Computed values

- CoRhIn2 in Fm-3m, cubic: r²SCAN bulk modulus 141 GPa
- Fe6Ni2N in P4/mmm, tetragonal: r²SCAN (remark: the magnetic order is undecided) magnetic moment 0.00 μB per atom